Calculated properties

| Compound | Symmetry | System | Functional | Remark | Density of states within about 0.4 eV of the Fermi level [states/eV per atom] |
|---|---|---|---|---|---|
| ZnIn2 | Fm-3m | tin atom occupying an indium lattice site, 1 in 16 | vdW-DF-cx | doubtful | 0.320 |
| Sc2MoSi2 | P4/mbm | - | hybrid DFT (HSE06) | - | 0.417 |